Crystal & Symmetry & Method & Result \\
\hline
AgAs$_{2}$BaCu & I$\bar{4}$m2 & r2SCAN & EFG V$_{zz}$ (Ba) 0.80 ×10²¹ V/m²; (V$_{xx}$ − V$_{yy}$)/V$_{zz}$ at the Ba site 0.00; magnitude of the Ba quadrupole coupling constant 4.57 MHz; highest NQR transition frequency for Ba 2.29 MHz; EFG V$_{zz}$ (Cu) 0.18 ×10²¹ V/m²; (V$_{xx}$ − V$_{yy}$)/V$_{zz}$ at the Cu site 0.00 \\
AuHfZn$_{2}$ & P4/mmm & r2SCAN & ħω_p (intraband, unscreened) 6.35 eV; smallest principal value of unscreened ħω_p 4.71 eV; lowest plasmon excitation energy 14.13 eV; Q$_{LSP}$ (−ε′/ε″) at 633 nm 0.81; percentage of solar radiation absorbed by an opaque slab 36 %; fraction of daylight transmitted by a 10-nm-thick film 45 % \\
Ba$_{2}$CrO$_{6}$Sb & Fm$\bar{3}$m & r2SCAN+U & shear elastic modulus 111 GPa; elastic modulus 271 GPa; ν 0.22; volumetric mass density 6.89 g/cc; bulk modulus B 162 GPa; elastic anisotropy (universal index) 0.02 \\
Ni$_{4}$PtTi & P6/mmm & r2SCAN & DOS(E$_{F}$) (with SOC) 0.65 per eV per atom; E$_{coh}$ (SOC) 5.02 eV atom⁻¹ \\
S$_{6}$Sc$_{5}$ & C2/m & r2SCAN & bulk modulus K 87 GPa \\
Ag$_{2}$AlCuO$_{4}$ & P2/m & r2SCAN & energy separation to the next valence band of the same spin 0.00 eV \\
Cs2Cd2SnTe4 & C2/m & r2SCAN with spin–orbit coupling & r2SCAN E$_{g}$ w/ SOC 1.08 eV \\
Na2TlPaTe4 & P2/m & r2SCAN+rVV10 & m*$_{DOS}$ (electrons) 10 m_e; effective density of states in the conduction band at 300 K 8.5e+20 cm^-3; energy separation to the next conduction band 0.03 eV; hole mass 0.81 m_e; m$_{dh}$* 1.1 m_e; VB effective density of states at 300 K 2.9e+19 cm^-3 \\
Mg14CoMnO16 & P4/mmm & r2SCAN+U & Co 3d orbital occupancy per atom 7.2; occupied Co 3d band centre relative to the VBM -3.60 eV; Mn 3d orbital occupancy per atom 5.2; occupied Mn 3d band centre relative to the VBM -2.57 eV; O 2p orbital occupancy per atom 5.5; occupied O 2p band centre relative to the VBM -3.99 eV \\
As$_{3}$Cd$_{2}$Eu$_{2}$ & C2/m & r2SCAN+rVV10 & band center ε_4s − E$_{F}$ of occupied As states -11.36 eV; As 4p orbital occupancy per atom 4.0; band center ε_4p − E$_{F}$ of occupied As states -3.16 eV \\
Cl$_{6}$CoHf & C2/c & r2SCAN+U+rVV10 shifted to the HSE06 gap & long-wavelength index of refraction 1.88; ε$_{∞}$ 3.55; n at 589 nm 1.92; optical birefringence (λ → ∞) 0.038; birefringence value (Δn) at λ = 589 nm 0.043; constringence 30 \\
CuO$_{12}$Sr$_{4}$Ti$_{3}$ & Im$\bar{3}$m & r2SCAN & reflectivity for light of wavelength 450 nm 12 %; reflectivity for light of wavelength 550 nm 10 %; reflectivity for light of wavelength 633 nm 18 %; reflectivity for light of wavelength 650 nm 16 % \\
LiAc3B2O8 & P-3m1 & r2SCAN & effective hole mass parallel to the ab plane 2.5 m_e; m$_{h}$* along c 0.98 m_e \\
HLa$_{2}$LiO$_{3}$ & Immm & HSE06 & calculated lowest direct bandgap 3.96 eV; calculated band gap including spin-orbit coupling 3.14 eV \\
As$_{3}$La$_{6}$P$_{2}$S & C2/m & r2SCAN+rVV10 & elastic modulus c$_{11}$ 170 GPa; elastic modulus c$_{12}$ 28.9 GPa; elastic modulus c$_{13}$ 32.4 GPa; elastic modulus c$_{22}$ 135 GPa; elastic modulus c$_{23}$ 66.4 GPa; elastic modulus c$_{33}$ 130 GPa \\
AuNaSe$_{3}$U & Cmcm & r2SCAN+rVV10 & size of the spin moment per uranium atom with spin-orbit interaction included 1.94 μB \\
CaMgSi2 & Pnma & r2SCAN & distance between nearest silicon atoms 2.33 angstrom; closest Mg–Si contact distance 2.66 angstrom; closest Ca–Si contact distance 2.96 angstrom \\
Co6O5F7 & P1 & r2SCAN+U & total magnetic moment per atom 0.06 μ_B/atom \\
Ag$_{2}$AuF$_{6}$Ga & C2/m & r2SCAN & elastic modulus c$_{46}$ -5.8 GPa \\
Co(H2SeO3)2Cl2·2H2O & P21/c & HSE06 & calculated lowest direct bandgap 4.70 eV \\
Ba$_{8}$IrPdPt$_{2}$ & Cmmm & r2SCAN & EFG V$_{zz}$ (Pd) -3.62 ×10²¹ V/m²; (V$_{xx}$ − V$_{yy}$)/V$_{zz}$ at the Pd site 0.43; magnitude of the Pd quadrupole coupling constant 57.8 MHz; highest NQR transition frequency for Pd 16.8 MHz \\
C6H6F4N2O3 & P21 & r2SCAN+rVV10 & C 2p orbital occupancy per atom 2.1; occupied C 2p band centre relative to the VBM -6.34 eV; H 1s orbital occupancy per atom 0.5; occupied H 1s band centre relative to the VBM -6.57 eV; O 2p orbital occupancy per atom 4.7; occupied O 2p band centre relative to the VBM -3.47 eV \\
CoFeIr$_{2}$Ta$_{2}$Zn$_{2}$ & P$\bar{4}$m2 & r2SCAN & Drude plasma energy ħΩ_p 2.99 eV; Fermi velocity v$_{F}$ (rms) 3.45 ×10⁵ m/s; electrical resistivity times electron MFP 20.5 ×10⁻¹⁶ Ω m²; lowest plasma frequency ω$_{p}$ 2.84 eV; plasma frequency along the direction where it is highest 3.07 eV; product of resistivity and electron mean free path along the most favourable axis 19.7 ×10⁻¹⁶ Ω m² \\
arsenic(V) sulfide & Fdd2 & r2SCAN+rVV10 & elastic modulus c$_{11}$ 15.7 GPa; elastic modulus c$_{12}$ 3.2 GPa; elastic modulus c$_{13}$ 5.9 GPa; elastic modulus c$_{22}$ 56.8 GPa; elastic modulus c$_{23}$ 3.6 GPa; elastic modulus c$_{33}$ 14.0 GPa \\
F$_{5}$Fr$_{2}$Hg & P4/mmm & HSE06 & calculated energy band gap 1.64 eV \\
Ge$_{3}$SiTi$_{4}$ & P2$_{1}$/m & r2SCAN & interband imaginary permittivity ε″ at 0.5 eV 74; interband imaginary permittivity ε″ at 0.75 eV 49; interband imaginary permittivity ε″ at 1 eV 37; interband imaginary permittivity ε″ at 1.25 eV 31; interband imaginary permittivity ε″ at 1.5 eV 24; interband imaginary permittivity ε″ at 2 eV 18 \\
Al$_{2}$Au$_{2}$Sr & I4/mmm & r2SCAN & E$_{f}$ -0.70 eV atom⁻¹ \\
AuIn$_{3}$Sc$_{4}$ & P4/mmm & r2SCAN & d ln M/d ln V 0.50; bulk modulus B 77.9 GPa \\
BaCu$_{4}$Zn$_{9}$ & I4/mcm & r2SCAN & average net Bader charge per Ba atom 1.25 e; average net Bader charge per Cu atom -0.29 e; average net Bader charge per Zn atom -0.01 e \\
Cr$_{2}$HfMgS$_{6}$ & R3 & r2SCAN & size of the spin moment per chromium atom with spin-orbit interaction included 2.78 μB; net spin moment with SOC 6.00 μB per formula unit \\
K3Li2NbF9 & P-3m1 & r2SCAN & VB effective density of states at 300 K 1.2e+21 cm^-3 \\
Co6RhPt & P-6m2 & r2SCAN & orbital-resolved DOS at E$_{F}$ for Co 3d (eV⁻¹ per Co atom) 0.80; orbital-resolved DOS at E$_{F}$ for Rh 4d (eV⁻¹ per Rh atom) 0.56; orbital-resolved DOS at E$_{F}$ for Pt 5d (eV⁻¹ per Pt atom) 0.28 \\